Simulation summary

- bare Cu(111) versus methylated amorphous SiO2 (a model of SiOCH), with 2.8 Si-CH3 and 1.4 OH per nm², initial uptake of RuO4 after the inhibitor pyridine (100 Pa; a layer with a one-molecule gap in each cell wherever it stays), precursor at 10 Pa: transition-state theory on r2SCAN+rVV10 (no better than guessing on published processes) (remark: this method missed its lab check on sticking probabilities; first steps on ideal surfaces, not a film's selectivity; one patch of a glass that a learned potential made; the slab may have a lower form; this approach missed its lab check on selectivity; uptake on Cu(111) is rough; uptake on SiOCH may be too low) log10 of the uptake rate on Cu(111) over that on SiOCH (150 °C) 13.2, log10 of the uptake rate on Cu(111) over that on SiOCH (250 °C) 11.5, log10 of the uptake rate on Cu(111) over that on SiOCH (350 °C) 10.2